Computed values

Task: estimate the RPBE on rescaled PBEsol geometries result for B-steps, running along a close-packed direction with triangular microfacets, on the (111) surface of Ni in No. 225 (unreconstructed, one layer high) (remark: not checked against measurements; fitted to a few narrow terraces).
Answer: step-step interaction coefficient A (energy per unit length A/w², terrace width w) 95 meV Å

Task: estimate the r2SCAN+rVV10 on rescaled PBEsol geometries result for the step along [-111] on the (211) surface of W in Im-3m (unreconstructed, one layer high) (remark: not checked against measurements; not converged with the slab's thickness or the k-mesh; not resolved from the numerical error).
Answer: step-step interaction coefficient A (energy per unit length A/w², terrace width w) -566 meV Å

Q: What does DFT (PBEsol) give for the close-packed steps (A and B in turn) on the (0001) surface of Co in P63/mmc (unreconstructed, one layer high) (remark: not checked against measurements; not resolved from the numerical error)?
A: The step-step interaction coefficient A (energy per unit length A/w², terrace width w) is -11 meV Å.

Q: What does RPBE on rescaled PBEsol geometries give for the B step (close-packed, with a triangular microfacet) on the (111) surface of CoSi2 (fluorite structure, unreconstructed, one layer high) (remark: not checked against measurements; not resolved from the numerical error)?
A: The step-step interaction coefficient A (energy per unit length A/w², terrace width w) is 357 meV Å.